Computed values

AlGaScN₃ (space group #164); r²SCAN (remark: without LO-TO splitting); highest phonon wavenumber at q = 0 (without LO–TO splitting): 768 cm⁻¹
TiCuCoAl (space group F-43m), on the lattice of TiIrCoAl; PET-OMat-S (machine-learned potential) (remark: without LO-TO splitting); highest phonon wavenumber at q = 0 (without LO–TO splitting): 282 cm⁻¹
PdRu (space group #166); LDA; V/N: 13.6 Å^3/atom
NaCoF6 (space group R-3); SCAN+rVV10; maximum spin magnetic moment on a single atom: 1.283 μB